First-principles data

compound; space group; system; method; result
Be2Ge2PAs3; C2; In_Ge center, with 12.5% indium; DFT (PBEsol); "theoretical max. energy gap near EF 0.391 eV; theoretical energy gap between occupied and unoccupied states 0.000 eV"
Mg5La2Y; C2/m; Zr substituting for Y, 1 in 4; DFT (PBEsol); DOS within ~0.4 eV of EF 0.859 states/eV per atom